Computed values

gaseous CoCp(CO)(py) (name: carbonyl(cyclopentadienyl)(pyridine)cobalt) was studied in ωB97M-V//ωB97X-D3(BJ) (remark: a ground state's spin is unsure; spin-contaminated), where its ΔE for anion relaxation from the neutral equilibrium structure equals -0.30 eV.